We ran r2SCAN+U shifted to the HSE06 gap on NiPtO3 (space group R-3) and found that its n∞ is 2.53, its electronic dielectric constant is 6.40, its index of refraction n for 589 nm light is 2.66, its birefringence Δn at long wavelengths is 0.054, its refractive-index anisotropy at 589 nm is 0.054 and its constringence is 15.

When Zr4InGeC2 (space group P-6m2) is calculated with r2SCAN meta-GGA, the reflectance at 450 nm is 44 %, the reflectance at 550 nm is 50 %, the reflectance at 633 nm is 52 % and the reflectance at 650 nm is 52 %.

We ran HSE06 hybrid DFT on BaSrFe4O8 (space group P-31m, #162) and found that its largest unsigned sphere-projected magnetic moment among iron sites is 3.70 μ_B.

We ran r2SCAN meta-GGA on Ni3Cu (space group Imm2, #44) and found that its reflectance at 450 nm is 61 %, its reflectance at 550 nm is 67 %, its reflectance at 633 nm is 69 % and its reflectance at 650 nm is 70 %.